Simulation summary

tin(II) oxide, Sb substitutional on Sn in a sheet, x_Sb = 25% / PBE+D3+SOC / DOS near EF (about ±0.4 eV): 0.511 states/eV per atom
InAl5(010) surface (#12), 4.5 Å thick film / DFT-PBE / average nearest-neighbor distance ⟨dNN⟩: 2.946 Å / geometric slab thickness excluding atomic radii: 3.002 Å / shortest nearest-neighbor distance: 2.945 Å